Calculated properties

## Ag6TaF12 (space group #148)
r2SCAN results
dω/dP of the highest-frequency phonon: 2.5 cm-1/GPa
γ_i of the highest-frequency mode: 0.16
minimum mode Grüneisen parameter for frequencies at or above 50 cm-1: -1.6
bulk modulus B: 45 GPa